Computed values

formula, system, method, remark, "shortest Mo–Ru distance between the molecule and the surface (Mo in the molecule, Ru in the surface) [angstrom]", precursor Mo height above the top non-hydrogen atom of the undisturbed layer [angstrom], Bader net charge of the adsorbate [e]
bare Ru(0001), "MoCl5 adsorbed on a full inhibitor layer of aniline (bound by aniline → C6H6N* + ½ H2; 1.9 per nm²), 1.57 nm² cell", r2SCAN+rVV10, "the inhibitors move aside, over an unknown barrier", 2.48, 0.0, -1.41